crystal  symmetry  case  functional  result
3R-MoS2  R3m  +0.5% biaxial strain in the (0001) plane  PET-MAD-S 1.6+D3(BJ) (machine-learned potential)  energy relative to the unstrained structure 0.866 meV per atom; average in-plane stress (tensile positive) 1.512 GPa
BiSbSe<sub>2</sub>Te  R3m, No. 160  +1.2% isotropic strain within the (0001) plane  PET-OMAD-S+D3(BJ) (machine-learned potential)  energy relative to the unstrained structure 1.393 meV per atom; average in-plane stress (tensile positive) 0.675 GPa
quartz (silica)  P3<sub>1</sub>21, No. 152  +0.75% isotropic strain within the (0001) plane  Tersoff (force field)  energy relative to the unstrained structure 0.492 meV per atom; average in-plane stress (tensile positive) 0.775 GPa
GeScSbSe4  I-4m2  +2.4% uniaxial strain along [001], other dimensions held  DFT (r2SCAN)  energy relative to the unstrained structure 4.989 meV per atom; axial stress under uniaxial loading (tensile positive) 2.539 GPa
PbSb2O6-type strontium metaantimonate  -  (0001) plane strained biaxially by -3.6%, remaining dimensions unchanged  PET-OMat-S (machine-learned potential)  energy relative to the unstrained structure 40.92 meV per atom; average in-plane stress (tensile positive) -13.03 GPa
γ-magnesium orthogermanate  -  +2% isotropic strain within the (110) plane  PET-MAD-S 1.6+D3(BJ) (machine-learned potential)  energy relative to the unstrained structure 8.787 meV per atom; average in-plane stress (tensile positive) 6.943 GPa
Mg<sub>2</sub>CdZnO<sub>4</sub>  Pm, No. 6  +1% isotropic strain within the (001) plane  DFT (PBEsol)  energy relative to the unstrained structure 1.097 meV per atom; average in-plane stress (tensile positive) 1.505 GPa
zirconium monosilicide  P6<sub>3</sub>/mmc, No. 194  +0.8% isotropic strain within the (0001) plane  PET-OMat-S (machine-learned potential)  energy relative to the unstrained structure 1.333 meV per atom; average in-plane stress (tensile positive) 1.302 GPa